Simulation summary

binary-encounter-Bethe (BEB) theory on G0W0 levels//ωB97X-D3(BJ) gives gaseous PMe2 (name: dimethylphosphorus) (remark: not checked against measurements) an electron-impact ionisation rate coefficient for Maxwellian electrons at kT = 2 eV of 4.6e-16 m³/s, an electron-impact ionisation rate coefficient for Maxwellian electrons at kT = 3 eV of 3.1e-15 m³/s, an electron-impact ionisation rate coefficient for Maxwellian electrons at kT = 5 eV of 1.7e-14 m³/s and an electron-impact ionisation rate coefficient for Maxwellian electrons at kT = 10 eV of 8.1e-14 m³/s.
RPBE predicts that a single Zn_ad on clean NiSi(010) (standard Pnma setting, b shorter than a and c) (remark: the same calculation in r2SCAN+rVV10 missed its lab check on metal adatoms; probably depends on the cell's size; the thin slab distorts; the surface is metastable, as it has a lower form) has an adatom adsorption energy E$_{ads}$ (gas-phase atom as zero, negative if bound) of -1.172 eV.
rev-vdW-DF2 predicts that Cu(cod) adsorbed on Al/Cu-terminated θ-CuAl2(101) (cod: 1,5-cyclooctadiene) has an adsorbate net charge from Bader charge analysis of -0.58 e, an adsorption-induced work function shift Δφ for a surface area of 1.41 nm² per adsorbate of -0.79 eV and a highest adsorbate normal-mode frequency (harmonic approximation) of 3036 1/cm.
HSE06 ΔSCF on r2SCAN geometries gives a silicon–germanium defect pair (Si$_{Zr}$–Ge$_{Zr}$) in baddeleyite (zirconium(IV) oxide) (charge 0, atom: Si with 4 O at 1.65 to 1.71 Å, part of the defect) (remark: such values missed their lab check; the frozen core may make Si's shifts 10 to 20% too large) a Si 2p core-level shift with respect to Si_Zr in the 0 charge state of -0.22 eV.